- NaAlTe2 in Pna21: r2SCAN+rVV10 bulk modulus K 18 GPa
- ordered Hg₀.₅Cd₀.₅S in P3m1, No. 156: HSE calculated minimum vertical gap between the valence and conduction bands 1.18 eV
- Ca₆HfO₈ in Fmmm, No. 69: HSE formation enthalpy -3.1 eV atom⁻¹
- MnCoNiGe in P2₁/m, No. 11: r²SCAN bulk modulus K 155 GPa